Simulation summary

crystal & symmetry & theory & remark & ΔE$_f$ [eV per atom] & measured \\
\hline
monoclinic Ag2 As2 Au1 K3 & P2/c, No. 13 & GGA-PBEsol & - & -0.4 & - \\
tetragonal Mg1 Pb4 Se1 Te4 & I4/mmm, No. 139 & GGA-PBEsol & - & -0.5 & - \\
La2Pt4Al3Si & P-4m2 & OFR2 & doubtful: it includes the strain energy of another functional's geometry & -1.1 & - \\
Fe2Pt2PdMn2Ni & C2/m & PET-OMat-S (machine-learned potential) & - & -0.2 & - \\
ZrSi2 & P6222 & GGA-PBEsol & - & -0.6 & ZrSi2 (Cmcm): formation enthalpy -159 kJ/mol (298 K) \\
orthorhombic Pb3 Se2 Te3 Zn2 & Imm2, No. 44 & AM05 & doubtful: it includes the strain energy of another functional's geometry & -0.3 & - \\
InAl3NAs3 & P3m1 & GGA-PBEsol & - & -0.2 & - \\
stannite-type Cu$_2$CdGeTe$_4$ & - & r²SCAN & - & -0.2 & - \\